{"compound": "In2B2N3P", "space_group": "P3m1", "system": "on the lattice of Ga2B2N3P", "method": "LDA", "near-Fermi-level density of states (DOS, window half-width ≈ 0.2 eV) [states/eV per atom]": 0.273}
{"compound": "NaAlGe", "space_group": "P4/nmm", "method": "PBEsol", "near-Fermi-level density of states (DOS, window half-width ≈ 0.2 eV) [states/eV per atom]": 0.149}
{"compound": "Hf3ZrC4", "space_group": "Cmmm", "system": "uniaxial ε_[100] = +3%, ε_⊥ = 0", "method": "PBEsol", "near-Fermi-level density of states (DOS, window half-width ≈ 0.2 eV) [states/eV per atom]": 0.148, "uniaxial stress (tension positive) [GPa]": 13.64}
{"compound": "2H-NbSe2", "system": "(0001) plane strained biaxially by +0.5%", "method": "PBE+D3(BJ)", "near-Fermi-level density of states (DOS, window half-width ≈ 0.2 eV) [states/eV per atom]": 0.875, "ΔE vs. the undeformed cell [meV per atom]": 0.501, "mean biaxial stress (tension positive) [GPa]": 0.982}